Calculated properties

MnMo2N3 (space group P63/mcm) by r²SCAN -> crystallographic density D<sub>x</sub> 7.95 g cm⁻³, cohesive energy of the solid 5.28 eV/atom, DOS at E<sub>F</sub> 0.28 per eV per atom
LiMnN<sub>2</sub> (space group I-42d) by r²SCAN -> crystallographic density D<sub>x</sub> 3.50 g cm⁻³, energy above the convex hull of competing phases 140 meV atom⁻¹, cohesive energy of the solid 4.00 eV/atom, DOS at E<sub>F</sub> 0.17 per eV per atom
Zr<sub>3</sub>V<sub>5</sub>N<sub>4</sub> (space group Pmm2) by PBE -> crystallographic density D<sub>x</sub> 6.55 g cm⁻³, energy above the convex hull of competing phases 87 meV atom⁻¹, cohesive energy of the solid 6.61 eV/atom, DOS at E<sub>F</sub> 0.51 per eV per atom
YZrAl<sub>3</sub>C<sub>4</sub> (space group P6<sub>3</sub>mc) by r²SCAN -> crystallographic density D<sub>x</sub> 4.51 g cm⁻³, energy above the convex hull of competing phases 45 meV atom⁻¹, cohesive energy of the solid 6.19 eV/atom, DOS at E<sub>F</sub> 0.095 per eV per atom
CaFe<sub>3</sub>O(PO<sub>4</sub>)<sub>3</sub> (space group P2<sub>1</sub>/m) by r2SCAN+U -> crystallographic density D<sub>x</sub> 3.52 g cm⁻³, energy above the convex hull of competing phases -8 meV atom⁻¹
NaTaO3 (space group Im-3) by r²SCAN -> crystallographic density D<sub>x</sub> 7.09 g cm⁻³, energy above the convex hull of competing phases -54 meV atom⁻¹, cohesive energy of the solid 6.41 eV/atom [experiment: NaTaO3 (Pnma): density = 7.127 g/cm³ (single crystal)]
EuNbO4 (space group R-3m) by r²SCAN -> crystallographic density D<sub>x</sub> 7.36 g cm⁻³, energy above the convex hull of competing phases 148 meV atom⁻¹, cohesive energy of the solid 6.34 eV/atom
LiMnBi (space group P4/nmm) by r²SCAN -> crystallographic density D<sub>x</sub> 6.72 g cm⁻³, energy above the convex hull of competing phases -47 meV atom⁻¹, cohesive energy of the solid 2.71 eV/atom
Rb<sub>2</sub>K<sub>2</sub>PtSe<sub>5</sub> (space group Pmma) by r2SCAN+rVV10 -> crystallographic density D<sub>x</sub> 4.84 g cm⁻³, energy above the convex hull of competing phases 25 meV atom⁻¹, cohesive energy of the solid 3.30 eV/atom
Fe<sub>2</sub>TiO<sub>6</sub> (space group P3) by r²SCAN -> crystallographic density D<sub>x</sub> 4.83 g cm⁻³, energy above the convex hull of competing phases 84 meV atom⁻¹, cohesive energy of the solid 5.42 eV/atom
KCrMo<sub>2</sub>O<sub>8</sub> (space group P-3m1) by r²SCAN -> crystallographic density D<sub>x</sub> 3.52 g cm⁻³, energy above the convex hull of competing phases -22 meV atom⁻¹, cohesive energy of the solid 5.45 eV/atom
PbS<sub>2</sub>O<sub>3</sub> (space group P-1) by PBE -> crystallographic density D<sub>x</sub> 4.92 g cm⁻³, energy above the convex hull of competing phases 87 meV atom⁻¹, cohesive energy of the solid 4.11 eV/atom [experiment: PbS2O3 (Pbca): density = 5.18 g/cm³ (298 K)]